Sr2SeS in P4/mmm by r2SCAN+rVV10 => mean Bader basin volume V_Bader of Sr 19.2 Å³, mean Bader basin volume V_Bader of Se 39.6 Å³, mean Bader basin volume V_Bader of S 37.4 Å³
C9H15N9OZn in Cc by r2SCAN+rVV10 => mean Bader basin volume V_Bader of Zn 10.7 Å³, mean Bader basin volume V_Bader of C 8.3 Å³, mean Bader basin volume V_Bader of O 15.6 Å³, mean Bader basin volume V_Bader of N 12.6 Å³, mean Bader basin volume V_Bader of H 6.5 Å³
Y2InC in P63/mmc by r²SCAN => mean Bader basin volume V_Bader of Y 16.3 Å³, mean Bader basin volume V_Bader of In 38.9 Å³, mean Bader basin volume V_Bader of C 20.4 Å³
HfIn3 in I4/mmm by r²SCAN => mean Bader basin volume V_Bader of Hf 18.0 Å³, mean Bader basin volume V_Bader of In 23.4 Å³
CaPt4Bi in F-43m by r²SCAN => mean Bader basin volume V_Bader of Ca 12.3 Å³, mean Bader basin volume V_Bader of Pt 19.6 Å³, mean Bader basin volume V_Bader of Bi 21.9 Å³
CaAu2Ga2 in P4/nmm by r²SCAN => mean Bader basin volume V_Bader of Ca 14.5 Å³, mean Bader basin volume V_Bader of Au 26.8 Å³, mean Bader basin volume V_Bader of Ga 16.6 Å³
Sr3MnNb2O9 in P-3m1 by r2SCAN+U => mean Bader basin volume V_Bader of Sr 16.8 Å³, mean Bader basin volume V_Bader of Mn 8.8 Å³, mean Bader basin volume V_Bader of Nb 8.7 Å³, mean Bader basin volume V_Bader of O 13.6 Å³
Zr4AlGe7 in I-4m2 by r²SCAN => mean Bader basin volume V_Bader of Zr 14.7 Å³, mean Bader basin volume V_Bader of Al 13.1 Å³, mean Bader basin volume V_Bader of Ge 20.9 Å³
La6ScMg5 in Cmmm by r²SCAN => mean Bader basin volume V_Bader of La 32.9 Å³, mean Bader basin volume V_Bader of Sc 36.4 Å³, mean Bader basin volume V_Bader of Mg 28.8 Å³
Sr6CaSn3N2 in Cmmm by r²SCAN => mean Bader basin volume V_Bader of Sr 21.1 Å³, mean Bader basin volume V_Bader of Ca 15.6 Å³, mean Bader basin volume V_Bader of Sn 52.4 Å³, mean Bader basin volume V_Bader of N 21.2 Å³
Ca2ZnAl3 in Cm by r²SCAN => mean Bader basin volume V_Bader of Ca 14.8 Å³, mean Bader basin volume V_Bader of Zn 27.0 Å³, mean Bader basin volume V_Bader of Al 25.2 Å³
Li3Sc3HfS8 in R-3m by r²SCAN => mean Bader basin volume V_Bader of Li 3.8 Å³, mean Bader basin volume V_Bader of Sc 10.0 Å³, mean Bader basin volume V_Bader of Hf 11.9 Å³, mean Bader basin volume V_Bader of S 29.3 Å³
K3NaMo2O8 in C2/c by r²SCAN => mean Bader basin volume V_Bader of K 19.5 Å³, mean Bader basin volume V_Bader of Na 8.3 Å³, mean Bader basin volume V_Bader of Mo 11.0 Å³, mean Bader basin volume V_Bader of O 18.5 Å³
YMg2Au4Zn in R-3m by r²SCAN => mean Bader basin volume V_Bader of Y 15.4 Å³, mean Bader basin volume V_Bader of Mg 5.9 Å³, mean Bader basin volume V_Bader of Au 27.8 Å³, mean Bader basin volume V_Bader of Zn 12.5 Å³
C10H8AgClN2 in C2/c by r2SCAN+rVV10 => mean Bader basin volume V_Bader of Ag 21.0 Å³, mean Bader basin volume V_Bader of C 10.1 Å³, mean Bader basin volume V_Bader of N 12.6 Å³, mean Bader basin volume V_Bader of H 5.8 Å³, mean Bader basin volume V_Bader of Cl 29.1 Å³
Na4(AsO4)(OH) in Pnma by r²SCAN => mean Bader basin volume V_Bader of Na 8.4 Å³, mean Bader basin volume V_Bader of H 3.4 Å³, mean Bader basin volume V_Bader of As 8.0 Å³, mean Bader basin volume V_Bader of O 18.1 Å³